Calculated properties

a-InGaZnO4 obtained at a quenching rate of 3 K ps⁻¹, O atom (bonded to 3 Ga; 3.99 Å from the defect) at interstitial H (charge +1; as a hydroxyl; nearest metals Ga at 2.5 Å, Ga at 2.6 Å, In at 2.6 Å, In at 2.7 Å and In at 2.7 Å) by HSE06 on r2SCAN geometries (remark: such values missed their lab check; a learned potential made the glass) → C_Q (e²qQ/h) of ¹⁷O 5.55 MHz